Simulation summary

| Formula | Symmetry | System | Method | Conduction band minimum below the vacuum level [eV] |
|---|---|---|---|---|
| paraguanajuatite (Bi2Se3) | - | 2D slab, thickness 1 layer | r²SCAN+rVV10 | 4.96 |
| Bi2Sb2STe5 (010) surface | Cm, no. 8 | 4.3 Å slab | DFT-PBEsol | 3.54 |
| BiSbTe3 | - | substitutional silicon impurity at the antimony site in a sheet, +0.8% in-plane biaxial strain, 14.3% Si doping | DFT-PBEsol | 4.91 |
| BiI3 (bismuth iodide) | - | 2D slab | DFT-PBEsol | 3.92 |